Compound	Symmetry	Theory	Result
CuAgCrO4	I-4	HSE	mass density 4.396 g/cc; avg. NN distance r_NN 1.802 Å; unit-cell edge length a 5.133 Å; c-axis lattice parameter 8.238 Å; average Cu-site bond length (4 nearest neighbors) 2.013 Å
BaCaHg2Bi4	Imma	GGA-PBEsol	mass density 9.975 g/cc; avg. NN distance r_NN 3.200 Å; unit-cell edge length a 6.875 Å; lattice constant b 6.885 Å; c-axis lattice parameter 19.90 Å; average Hg-site bond length (12 nearest neighbors) 3.334 Å